Simulation summary

According to PET-MAD-S 1.6 (machine-learned potential), Y2Al2BN5 [R3m] has a frequency of the lowest Γ-point optical mode (negative values denote imaginary frequencies) of -325.1 cm-1. At the r²SCAN level, B5InN6 [P3m1, no. 156] shows a density of states within about 0.4 eV of the Fermi energy of 0.132 states/eV per atom. At the PBE+U level, NiO6PtV2 [Pbam, no. 55] shows a net magnetization of 0.42 Bohr magnetons per atom. At the PET-MAD-S 1.6 (machine-learned potential) level, Ga2NP [R3m] (at 3 GPa) shows an atomic volume of 15.2 A^3/atom. According to PW91, Hf2N5Zr3 [R-3m, no. 166] (remark: doubtful: it includes the strain energy of another functional's geometry) has a heat of formation of -1.98 eV per atom. At the rev-vdW-DF2 level, Cd2ZnF6 [Immm] shows a heat of formation of -2.26 eV per atom. At the HSE06@PBE level, HfS6SnZr [P3m1, no. 156] (+0.75% biaxial strain in the (0001) plane) shows a calculated minimum direct energy gap of 2.601 eV. At the HSEsol level, BiAlO3 [R-3c] (at 2.5 GPa) shows a calculated minimum direct energy gap of 3.630 eV.